Computed values

When Mg2Pd (Pnma) (wavelength: 633, thickness: 10) is calculated with r²SCAN, the least plasma energy over polarisations is 5.69 eV, the reflectance at 633 nm is 80 %, the plasmonic quality −ε1/ε2 at 633 nm is 1.65, the lightness L* is 91, the redness a* is -3 and the yellowness b* is 12.
When ScOsIr$_{6}$ (#225) (wavelength: 633, thickness: 10) is calculated with PBEsol, the least plasma energy over polarisations is 6.60 eV, the ratio of the second-greatest to the greatest of the three principal plasma energies is 1, the reflectance at 633 nm is 67 %, the plasmonic quality −ε1/ε2 at 633 nm is 0.32, the lightness L* is 86 and the redness a* is -1.
When MgRh4Ir4 (I4/mmm) (wavelength: 633, thickness: 10) is calculated with PBEsol, the least plasma energy over polarisations is 4.03 eV, the ratio of the second-greatest to the greatest of the three principal plasma energies is 0.77, the reflectance at 633 nm is 74 %, the plasmonic quality −ε1/ε2 at 633 nm is 0.68, the lightness L* is 88 and the redness a* is 1.
We ran r2SCAN+rVV10 on Sr$_{5}$Au$_{4}$Te$_{3}$ (#164) and found that its least plasma energy over polarisations is 0.06 eV and its share of sunlight that a flat surface absorbs is 66 %.
We ran PBE on Sr3Pt (I4/mcm) (wavelength: 633, thickness: 10) and found that its least plasma energy over polarisations is 2.49 eV, its reflectance at 633 nm is 48 %, its plasmonic quality −ε1/ε2 at 633 nm is 0.23, its lightness L* is 71, its redness a* is 7 and its yellowness b* is -6.
When LiCuSb (#216) is calculated with r²SCAN, the least plasma energy over polarisations is 6.67 eV, the share of sunlight that a flat surface absorbs is 27 %, the plasmonic quality −ε1/ε2 at 555 nm is 2.74, the reflectance at 555 nm is 74 %, the transmittance of daylight through a film 10 nm thick is 83 % and the contrast of the reflectance between polarisations at 555 nm is 0 points.
We ran r2SCAN+rVV10 on Na$_{3}$MgP (#129) and found that its least plasma energy over polarisations is 1.09 eV, its share of sunlight that a flat surface absorbs is 50 %, its plasmonic quality −ε1/ε2 at 633 nm is 1.35 and its reflectance at 633 nm is 39 %.
When Li$_{5}$Pt$_{3}$Sb$_{3}$ (#119) (wavelength: 633, thickness: 10) is calculated with PBEsol, the least plasma energy over polarisations is 5.99 eV, the ratio of the second-greatest to the greatest of the three principal plasma energies is 1, the width of the clear window above the lowest plasmon is 0.00 eV, the reflectance at 633 nm is 75 %, the plasmonic quality −ε1/ε2 at 633 nm is 2.42 and the lightness L* is 68.
We ran r²SCAN on PdAlO$_{2}$ (#166) and found that its least plasma energy over polarisations is 1.07 eV, its share of sunlight that a flat surface absorbs is 58 %, its plasmonic quality −ε1/ε2 at 633 nm is 0.00, its reflectance at 633 nm is 34 %, its transmittance of daylight through a film 10 nm thick is 70 % and its contrast of the reflectance between polarisations at 633 nm is 18 points.
When Li2PdZn (F-43m) (wavelength: 633, thickness: 10) is calculated with PBE, the least plasma energy over polarisations is 6.38 eV, the reflectance at 633 nm is 76 %, the plasmonic quality −ε1/ε2 at 633 nm is 1.62, the lightness L* is 86, the redness a* is 5 and the yellowness b* is 9.
When BaPd2P2 (P4/mmm) (wavelength: 633, thickness: 10) is calculated with PBEsol, the least plasma energy over polarisations is 3.10 eV, the reflectance at 633 nm is 40 %, the plasmonic quality −ε1/ε2 at 633 nm is 0.00, the lightness L* is 68, the redness a* is 0.00 and the yellowness b* is 5.
We ran PBEsol on WRePt (#187) (wavelength: 633, thickness: 10) and found that its least plasma energy over polarisations is 3.28 eV, its reflectance at 633 nm is 65 %, its plasmonic quality −ε1/ε2 at 633 nm is 0.19, its lightness L* is 83, its redness a* is 1 and its yellowness b* is 1.
When SrBiI (P4/nmm) is calculated with r²SCAN, the least plasma energy over polarisations is 0.37 eV, the share of sunlight that a flat surface absorbs is 42 %, the plasmonic quality −ε1/ε2 at 633 nm is 0.49, the reflectance at 633 nm is 68 %, the transmittance of daylight through a film 10 nm thick is 86 % and the contrast of the reflectance between polarisations at 633 nm is 64 points.
When PbMo$_{2}$O$_{6}$ (#225) (wavelength: 633, thickness: 10) is calculated with PBEsol, the least plasma energy over polarisations is 5.12 eV, the ratio of the second-greatest to the greatest of the three principal plasma energies is 1, the width of the clear window above the lowest plasmon is 0.85 eV, the reflectance at 633 nm is 4 %, the plasmonic quality −ε1/ε2 at 633 nm is 0.00 and the lightness L* is 34.
When YBF (#166) is calculated with r2SCAN+rVV10, the least plasma energy over polarisations is 1.32 eV, the share of sunlight that a flat surface absorbs is 70 %, the plasmonic quality −ε1/ε2 at 633 nm is 0.00, the reflectance at 633 nm is 24 %, the transmittance of daylight through a film 10 nm thick is 58 % and the contrast of the reflectance between polarisations at 633 nm is 6 points.
When SrAu (Pm-3m) (wavelength: 633, thickness: 10) is calculated with PBEsol, the least plasma energy over polarisations is 6.19 eV, the ratio of the second-greatest to the greatest of the three principal plasma energies is 1, the reflectance at 633 nm is 47 %, the plasmonic quality −ε1/ε2 at 633 nm is 0.52, the lightness L* is 65 and the redness a* is 15.
When LuHfSbTe (R3m) (wavelength: 800, thickness: 10) is calculated with PBEsol, the least plasma energy over polarisations is 3.62 eV, the reflectance at 800 nm is 48 %, the plasmonic quality −ε1/ε2 at 800 nm is 0.01, the lightness L* is 70, the redness a* is 0.00 and the yellowness b* is 8.
We ran PBE on Ca$_{2}$PdIn (#225) (wavelength: 633, thickness: 10) and found that its least plasma energy over polarisations is 5.91 eV, its reflectance at 633 nm is 41 %, its plasmonic quality −ε1/ε2 at 633 nm is 0.43, its lightness L* is 66, its redness a* is 5 and its yellowness b* is -10.
When Li3H2 (R-3m) is calculated with r²SCAN, the least plasma energy over polarisations is 2.26 eV, the share of sunlight that a flat surface absorbs is 52 % and the ratio of the second-greatest to the greatest of the three principal plasma energies is 1.
When Pd$_{2}$GaSb (#31) (wavelength: 633, thickness: 10) is calculated with r²SCAN, the least plasma energy over polarisations is 4.60 eV, the reflectance at 633 nm is 57 %, the plasmonic quality −ε1/ε2 at 633 nm is 0.02, the lightness L* is 80, the redness a* is 0.00 and the yellowness b* is 3.
We ran PBEsol on Na$_{2}$Sr$_{2}$Tl (#139) (wavelength: 633, thickness: 10) and found that its least plasma energy over polarisations is 3.94 eV, its ratio of the second-greatest to the greatest of the three principal plasma energies is 1, its reflectance at 633 nm is 71 %, its plasmonic quality −ε1/ε2 at 633 nm is 1.50, its lightness L* is 84 and its redness a* is 3.
We ran PBEsol on Ca$_{2}$HgAl$_{2}$ (#139) (wavelength: 532, thickness: 10) and found that its least plasma energy over polarisations is 3.55 eV, its reflectance at 532 nm is 75 %, its plasmonic quality −ε1/ε2 at 532 nm is 2.42, its lightness L* is 90, its redness a* is 0.00 and its yellowness b* is 10.
When 2H-tantalum(IV) sulfide (#194) is calculated with r²SCAN, the least plasma energy over polarisations is 1.21 eV, the share of sunlight that a flat surface absorbs is 70 %, the plasmonic quality −ε1/ε2 at 1550 nm is 0.15, the reflectance at 1550 nm is 73 %, the contrast of the reflectance between polarisations at 1550 nm is 43 points and the ratio of the second-greatest to the greatest of the three principal plasma energies is 1.
When RaAg$_{2}$ (#191) (wavelength: 633, thickness: 10) is calculated with r²SCAN, the least plasma energy over polarisations is 3.37 eV, the reflectance at 633 nm is 58 %, the plasmonic quality −ε1/ε2 at 633 nm is 0.53, the lightness L* is 81, the redness a* is -3 and the yellowness b* is 6.